Simulation summary

bixbyite indium(III) oxide, complex of an Al substitutional on In and a Mo substitutional on In (Al_In–Mo_In), charge +1, spin 1, on the In site with 6 O at a mean 2.18 Å and the In site with 6 O at a mean 2.19 Å, about C1 symmetry, nucleus: In with 6 O at 2.16 to 2.28 Å, 3.38 Å from the atom with the most spin
functional: r²SCAN on HSE06 geometries
remark: the isotropic part lacks core polarization
A_iso(¹¹⁵In): 157 MHz
¹¹⁵In anisotropic HF coupling A_aniso (A∥ = A_iso + 2A_aniso): 1.73 MHz